DFT results

Formula	Symmetry	Functional	Result
MnO4Sb2	P42/mbc, #135	r²SCAN+U	Mn 3d orbital occupancy per atom 5.2; occupied Mn 3d band center relative to the valence band maximum -2.56 eV; Sb 5s orbital occupancy per atom 1.5; occupied Sb 5s band center relative to the valence band maximum -7.35 eV; Sb 5p orbital occupancy per atom 1.6; occupied Sb 5p band center relative to the valence band maximum -4.59 eV
LiMg3O11P3	Pnma, #62	DFT (r2SCAN)	P 3p orbital occupancy per atom 1.1; occupied P 3p band center relative to the valence band maximum -4.98 eV; O 2p orbital occupancy per atom 5.2; occupied O 2p band center relative to the valence band maximum -2.67 eV
Cs2KGa9	I-4m2	DFT (r2SCAN)	Cs 5p orbital occupancy per atom 5.9; occupied Cs 5p band center relative to the valence band maximum -9.91 eV; K 3p orbital occupancy per atom 6.0; occupied K 3p band center relative to the valence band maximum -15.74 eV; Ga 4s orbital occupancy per atom 1.1; occupied Ga 4s band center relative to the valence band maximum -6.16 eV
Br5CdMnRb	C2/c, #15	r²SCAN+U+rVV10	Br 4p orbital occupancy per atom 5.7; occupied Br 4p band center relative to the valence band maximum -1.41 eV
Li2AgPO4	I-42m	DFT (r2SCAN)	Ag 4d orbital occupancy per atom 9.9; occupied Ag 4d band center relative to the valence band maximum -1.78 eV; P 3p orbital occupancy per atom 1.1; occupied P 3p band center relative to the valence band maximum -6.22 eV; O 2p orbital occupancy per atom 5.1; occupied O 2p band center relative to the valence band maximum -3.99 eV
Ge4La2PdPt	Amm2, #38	DFT (r2SCAN)	Pt 5d orbital occupancy per atom 8.9; EF-referenced center of mass of the occupied Pt 5d partial DOS -4.05 eV; Ge 4s orbital occupancy per atom 1.4; EF-referenced center of mass of the occupied Ge 4s partial DOS -8.76 eV; Ge 4p orbital occupancy per atom 2.7; EF-referenced center of mass of the occupied Ge 4p partial DOS -3.16 eV
Cu2Cl3	Cc	r²SCAN+U	Cu 3d orbital occupancy per atom 9.6; occupied Cu 3d band center relative to the valence band maximum -2.63 eV; Cl 3p orbital occupancy per atom 5.5; occupied Cl 3p band center relative to the valence band maximum -3.10 eV
IrNiSi4Y2	Amm2, #38	DFT (r2SCAN)	Y 4d orbital occupancy per atom 2.2; EF-referenced center of mass of the occupied Y 4d partial DOS -2.86 eV; Ni 3d orbital occupancy per atom 8.9; EF-referenced center of mass of the occupied Ni 3d partial DOS -2.64 eV; Ir 5d orbital occupancy per atom 8.2; EF-referenced center of mass of the occupied Ir 5d partial DOS -3.65 eV